1. Cu (space group Fm3̄m), H bound to a monovacancy, nearest neighbors of H: 5 Cu: r2SCAN shortest H-Cu distance 1.80 Å, distance of H from the nearest ideal Cu site (a vacated one) 1.69 Å